Calculated properties

Q: What does r2SCAN + Kubo-Greenwood on PBEsol geometries give for randomly distributed substitutional S on Si sites in nickel monosilicide (NiSi) (space group Pnma) (c = 6.2/100 per lattice site, or 12% relative to Si sites only, static ions, directional average)?
A: The residual electrical resistivity is 75.1 micro-ohm cm and the specific residual resistivity of the defects ρ_0/c is 12 μΩ cm per % of sites.

Q: What does DFT-HSE06 give for a Hg dopant on an Al site in α-alumina (space group R-3c) (charge +1, spin 1, about C3 symmetry, nucleus: Al with 6 O at 1.82 to 1.97 Å, 2.9 Å from the atom with the most spin, mean of 3 alike) (remark: the isotropic part lacks core polarization)?
A: The ²⁷Al Fermi contact coupling A_iso is -5.40 MHz and the ²⁷Al anisotropic hyperfine constant b (A∥ = a + 2b) is 0.29 MHz.